Simulation summary

crystal & symmetry & system & method & remark & electron effective mass [m0] & experimental value \\
\hline
ZrHf$_2$S$_4$Se$_2$ & P3m1 & +1% biaxial strain parallel to (0001), zero out-of-plane strain & PBE+D3(BJ) & - & 0.57 & - \\
CdSnGe$_2$O$_7$ & C2 & +2% strain applied along the [100] axis & DFT-r2SCAN & - & 0.26 & - \\
GeSi5N8 & Pm & +2.4% biaxial strain in the (010) plane & DFT (LDA) & - & 0.76 & - \\
ordered Sn$_{0.5}$Ge$_{0.5}$Se & - & 2D sheet & DFT-PBEsol & doubtful: the k-points may have missed a band edge, or a crossing of bands & 1.27 & - \\
Ta3BiN4O4 & Cm & - & LDA+U & doubtful & 2.09 & - \\
ScGaAl$_2$O$_6$ & R3 & +1.5% strain along [0001], no Poisson relaxation & DFT-PBEsol & - & 0.44 & - \\
CsLuC$_2$O$_6$ & C2/c & - & PBE+D3(BJ) & - & 1.06 & - \\
willemite-II Si3N4 & I-43d & - & GFN1-xTB (tight binding) & - & 0.76 & Si3N4 (amorphous): electron mass = 0.5 m_e (film, approximate value) \\
NaLaHf$_2$O$_6$ & I$\bar{4}$2m & - & DFT-PBEsol & doubtful & 1.19 & - \\
Al3SbAs2 & Imm2 & - & DFT-PBEsol & - & 0.32 & - \\
Na2Bi2O3Se & Imm2 & - & DFT-PBE & - & 0.62 & - \\
CdSc$_2$S$_4$ & I$\bar{4}$ & - & WC & - & 1.38 & - \\